Calculated properties

crystal  symmetry  system  functional  remark  result
Mo(110), with half a layer of O in threefold hollows (2×1)  -  F atom (bonded to C; one of 3 alike) of intact adsorbed CF3COOH, coverage 0.89 per nm²  RPBE ΔSCF on r2SCAN+rVV10 geometries  not checked against measurements; at best metastable, as a reacted form is lower  ΔBE(F 1s) vs. F bonded to C in CF3COOH(g) (adsorbate-free surface work function Φ added) -1.30 eV
a-Si3N4 surface model with 4.3 NH2 sites and 4.3 NH sites per nm²  -  etch step (*N)3Si(NH2) + HF(g) + H2O(g) → (*N)2SiF(NH2) + *NH + H2O(g) (HF breaking the Si-N back bond, with H2O as the proton's relay), reacting Si initially has N nearest neighbors at 1.73, 1.73, 1.79 and 1.79 Å and loses its bond to the one at 1.79 Å, 1.16 nm² cell  rev-vdW-DF2//r2SCAN+rVV10  not checked against measurements; its edge-sharing tetrahedra may be unusually reactive; one patch of a glass that a learned potential made; one site of one small amorphous model; the surface is metastable, as it has a lower form  energy of reaction for infinitely separated reactants and products -0.44 eV; reaction energy before product desorption (relative to isolated reactants) -0.94 eV
gaseous SnH(NH2)3  -  name: triamidohydridotin  r2SCAN-D4//ωB97X-D3(BJ)  not checked against measurements  IE_v 8.50 eV; adiabatic ionization potential 8.26 eV
amorphous InGaZnO4 (a-InGaZnO4)  -  O atom (bonded to 2 In and 1 Zn; 3.21 Å from the defect) at an O vacancy (charge 0; the missing O was bonded to 1 In, 1 Ga and 1 Zn; nearest metals In at 1.8 Å, Zn at 1.9 Å, Ga at 2.3 Å, In at 2.9 Å and In at 3.5 Å)  LAK on r2SCAN geometries  such values missed their lab check; a learned potential made the glass  NQCC C_Q for ¹⁷O 4.38 MHz
W  No. 229  off-center O on the W site  DFT-PBEsol  not checked against measurements  site energy of O relative to its most favourable site, E_f − E_f,min 0.28 eV
HCN on α-cristobalite SiO2(101) with 4.9 single silanols per nm²  -  molecularly adsorbed at 0.61 per nm²  r2SCAN+rVV10  -  Q_Bader(adsorbate), net 0.01 e; vacuum energy level shift on adsorption -0.08 eV
monoclinic ZrO2  P21/c  vacancy of O, charge -1, spin 1/2, on the O site with 4 Zr at a mean 2.21 Å, about C1 symmetry, nucleus: O with 3 Zr at 2.02 to 2.11 Å, 2.1 Å from the atom with the most spin  DD-PBE0 on HSE06 geometries  -  a_iso(¹⁷O) -0.99 MHz; ¹⁷O dipolar hyperfine coupling T (A∥ = a_iso + 2T) -2.36 MHz; ¹⁷O nuclear quadrupole coupling e²Qq/h 0.67 MHz; site spin magnetisation (Voronoi-cell integration) 0.042 electrons
α-Al2O3(0001) slab with a fluorinated surface holding 15.3 F per nm²  -  reaction AlCl2* + F* → Al vacancy + AlFCl2(g) at a top Al atom (originally bonded to 3 O and 3 F), 1.37 nm² surface cell  rev-vdW-DF2//r2SCAN+rVV10  not checked against measurements; a state may be metastable  etch product desorption energy 2.11 eV
reaction Rh(EtCp)(cod)* + O* → Rh(cyclo[C(CHCH3)CHCHCHCH])(cod)* + OH* on Rh(111)  -  cod: 1,5-cyclooctadiene  harmonic transition-state theory on optB88-vdW//rev-vdW-DF2  the same calculation in rev-vdW-DF2 missed its lab check on barriers; the barrier may be too low, as DFT didn't follow the whole path  log10 of the forward rate coefficient in s⁻¹ per surface site at 200 °C, for unit coverages of the reactants 3.0; log10 of the forward rate coefficient in s⁻¹ per surface site at 300 °C, for unit coverages of the reactants 4.7; log10 of the forward rate coefficient in s⁻¹ per surface site at 400 °C, for unit coverages of the reactants 5.9; log10(k_rev/s⁻¹) at 300 °C, per site at unit coverages -8.2
unsupported ultrathin film of rutile-phase TiO2 (P42/mnm) consisting of 6 cation planes parallel to (101)  -  under -2% biaxial strain, clean surfaces  one-shot HSE06 on r2SCAN+rVV10 orbitals and geometries  not checked against measurements; one-shot gaps come out too wide in this compound; the k-mesh can miss a band edge  mean of the top- and bottom-surface EAs 3.71 eV; calculated electronic band gap (counting any surface states) 4.06 eV
the intermediate in the aqueous cleavage of the Ga-O bond of Ga(OH)2(H2O)-OZn(OH)(H2O)2 (a cluster model of an oxide of In, Ga, Zn or Sn, such as IGZO or ITO) by HF with H3O⁺  -  3 further explicit waters, etchant at 1 mol/L, its parts already together, a path on which the metal first binds the new group; at this point: with the bond whole and a new group other than water on the metal  B3LYP-D4/C-PCM  -  Ga–O(leaving group) distance 1.860 Å; internuclear separation R(Ga–F) of the new bond 1.850 Å; angle of the new bond relative to the bond to the leaving group 105 degrees
amorphous ternary oxide containing indium and gallium in a mole ratio of 1 to 5  -  Ga atom (bonded to 6 O; to 5 O without the defect; 2.38 Å from the defect) at interstitial H (charge -1; as a hydroxyl; nearest metals Ga at 2.4 Å, Ga at 2.4 Å, In at 2.5 Å, In at 2.6 Å and Ga at 3.0 Å)  HSE06 on r2SCAN geometries  such values missed their lab check; a learned potential made the glass; metals trap two of the electrons, and in HSE06 such forms are almost never as stable as charge +1  ⁷¹Ga quadrupole coupling constant (C_Q) -15.6 MHz
gas-phase reaction Bi(iPr)3 → Bi(iPr)2 + iPr  -  -  PBE0-D3(BJ)  -  Bi-C bond distance to the departing ligand in the reactant complex 2.286 Å; overall Wiberg-Mayer bond order between the leaving ligand and the rest of the complex 0.89; relaxed bond stiffness (inverse compliance) of the bond being cleaved 161 N/m; Bader charge of the leaving ligand in the reactant -0.29 e; vertical bond dissociation energy, electronic energy only 232 kJ/mol
AuAl2  Fm-3m  off-center N on Au's site  r2SCAN + defect scattering theory  not checked against measurements; spin-orbit coupling would change it  residual resistivity increase per at.% of defects, dilute limit 16.5 μΩ cm per at.%
gas-phase dissociative ionization e⁻ + GaMe2(OEt) → GaMe(OEt)⁺ + CH3 + 2 e⁻  -  -  ωB97M-V//ωB97X-D3(BJ)  not checked against measurements  thermochemical reaction threshold ΔE(0 K) 9.60 eV
the gas-phase dissociation Zn(SiH3)2⁺ → Zn(SiH3)⁺ + SiH3  -  -  ωB97M-V//ωB97X-D3(BJ)  not checked against measurements  D(0 K) 1.36 eV
pristine AlN (10-10) facet  -  Mg atom (bonded to 4 C, and to 2 N and Al of the surface) of intact adsorbed MgCp2, adsorbate coverage of 1.08 per nm²  HSE06 ΔSCF on r2SCAN+rVV10 geometries  not checked against measurements; partly dissociated, with a bond stretched by over 18%  core-level Mg 2p3/2 binding-energy shift (relative to Mg bonded to 10 C in gaseous MgCp2) -0.79 eV
methylated silica glass (SiCOH) with equal numbers of methyl groups and Si atoms (simulation cell Si22C22O33H66)  -  reaction Si-CH3 + NH3 → Si-NH2 + CH4 of one molecule with one Si-CH3 bond, arithmetic mean across 3 typical bonds  r2SCAN on r2SCAN+rVV10 geometries  the same calculation in r2SCAN+rVV10 missed its lab check on reaction energies; the glass is a bond-switching model  reaction energy (relative to the gas-phase molecule and pristine glass, by-product in the gas phase, negative if exothermic) -0.74 eV
reaction Ir(EtCp)(cod)* → Ir(EtCp)* + cod* on Al/Ir-terminated IrAl(110)  -  cod: 1,5-cyclooctadiene  optB88-vdW//rev-vdW-DF2  this method puts whole depositions too far uphill  energy of reaction with all species adsorbed separately -1.55 eV
TiN(100) (clean surface)  -  MoCl5 adsorbed on a full inhibitor layer of butanethiol (bound by BuSH → C4H9S* + ½ H2; 5.6 per nm²), 1.78 nm² supercell  transition-state theory on optB88-vdW//r2SCAN+rVV10  not checked against measurements; the adsorbed precursor is ionized, so this holds only at about one per cell; the reference layer relaxed to a lower form; with estimated vibrations  Arrhenius desorption activation energy of the intact molecule at 400 °C 0.86 eV; log10 of the molecular desorption rate constant in s⁻¹ at 250 °C 8.6; log10 of the molecular desorption rate constant in s⁻¹ at 400 °C 10.4; log10 of the molecular desorption rate constant in s⁻¹ at 550 °C 11.6
bare Si(100), with buckled dimers (p(2×2))  -  C atom (bonded to 3 F and C; one of 2 alike) of intact adsorbed hexafluoroacetylacetone (enol), coverage 0.85 per nm²  PBEsol ΔSCF on r2SCAN+rVV10 geometries  not checked against measurements; less sure, as electrons probably drifted into a level that the hole pulls down  ΔE_B(C 1s) relative to the free Hhfac molecule's C bonded to 3 F and C (non-H neighbours at 1.32, 1.34, 1.35 and 1.54 Å) -1.59 eV
perovskite SrHfO3 with 1 Al for Hf and 1 Nb for Hf in 8 formula units  -  lowest arrangement found, stress-free, space group P-1, pseudocubic axes a ≤ b ≤ c, single domain at 0 K and fixed strain  DFT-PBEsol  the same calculation in r2SCAN+rVV10 missed its lab check  lowest principal value of the static dielectric constant κ 31.0; middle eigenvalue of ε_static 32.2; static dielectric constant κ along the highest-permittivity principal axis 61.6
ionizing collision of an electron with a free NCl molecule yielding N + Cl⁺ + 2e  -  -  B2GP-PLYP-D3(BJ)//ωB97X-D3(BJ)  not checked against measurements  thermochemical reaction threshold ΔE(0 K) 15.54 eV
Ir(111), with a quarter layer of O in fcc hollows (2×2)  -  F atom (bonded to Si; one of 2 alike) of intact adsorbed SiF2, coverage 0.98 per nm²  RPBE ΔSCF on r2SCAN+rVV10 geometries  not checked against measurements; a bond of the surface opens  ΔBE(F 1s) vs. F bonded to Si in SiF2(g) (adsorbate-free surface work function Φ added) -2.79 eV
Ru(tmm)(CO)3 adsorbed on Ru(0001) precovered with 10.1 O per nm²  -  1.59 nm² cell, tmm: trimethylenemethane  optB88-vdW//rev-vdW-DF2  the same calculation in rev-vdW-DF2 missed its lab check on clean surfaces  binding energy to the surface (negative if bound) -1.44 eV
Cu  Fm-3m  free-standing 0.85 nm diameter [111] nanowire, 31 atoms per repeat  PBEsol on rescaled r2SCAN geometries  -  g(E_F), electronic density of states per atom at the Fermi level 0.468 states/(eV atom)
wurtzite GaN  No. 186  Ni at an interstitial site, charge +2, spin 1, about C3v symmetry, nucleus: Ni with 6 N at 2.08 to 2.33 Å and 6 Ga at 2.29 to 2.63 Å, part of the defect and with the most spin  DD-PBE0 on HSE06 geometries  transition-metal guests' couplings missed their lab check; much of the isotropic part may be the PAW potential's error; the orbital term is left out, and may be large  A_iso(⁶¹Ni) 61.1 MHz
the product complex of the gas-phase abstraction TiI4 + CH3 → TiI3 + CH3I  -  doublet  ωB97M-V//ωB97X-D3(BJ)  not checked against measurements  H_rel (298 K, separated reactants as zero) -103.5 kJ/mol
reaction NO* → N* + O* on Sc/Si-terminated ScSi(010) (axes c < a < b)  -  -  r2SCAN+rVV10//rev-vdW-DF2  not checked against measurements; the program warned about an electronic state  energy of reaction with all species adsorbed separately -2.40 eV
clean (001) facet of m-HfO2  -  etch step (*Cl)3(*O)(*OH)HfCl → the surface without it + HfCl4(g) (HfCl4 leaving; once the site has reacted with 4 HCl), 1.06 nm² surface cell  ωB97M-V//r2SCAN+rVV10  not checked against measurements; a lower path may exist; it's only for a move to another site; the saddle may be that of another motion; the surface is metastable, as it has a lower form  activation barrier from an intermediate 0.56 eV; reverse barrier height referenced to the adsorbed products 1.50 eV; effective barrier including desorption, defined as the largest rise from any state to a later state 2.91 eV
(100)-(2×1) Si0.5Ge0.5 with a single H on each dimer atom, after trading 6.5 H per nm² for Cl  -  reaction H(surface) + HCl(g) → Cl(surface) + H2(g), 1.23 nm² surface cell  RPBE//r2SCAN+rVV10  r2SCAN+rVV10 missed its lab check on metals; one random arrangement of the alloy  mean energy change of the reaction on going from zero to this coverage -0.50 eV; mean energy change of the reaction on going from 4.9 nm⁻² to this coverage -0.32 eV
ZrSi2  No. 63  off-center O on the Si site, Si 4c site with nearest-neighbor Si at 2.60 Å  RPBE + defect scattering theory  not checked against measurements  orientationally averaged specific residual resistivity (dilute limit) 50.7 μΩ cm per at.%